{"compound": "La3SnTe2", "space_group": "C2/c", "method": "r²SCAN+rVV10", "formation energy [eV/atom]": -1.60}
{"compound": "Y2MnFeO6", "space_group": "P2_1/c", "method": "r2SCAN meta-GGA", "formation energy [eV/atom]": -2.92}
{"compound": "chalcopyrite CuAlS2", "space_group": "I-42d", "method": "r²SCAN+rVV10", "formation energy [eV/atom]": -0.98}
{"compound": "La2NiSi", "space_group": "Amm2", "method": "r²SCAN+rVV10", "formation energy [eV/atom]": -0.57}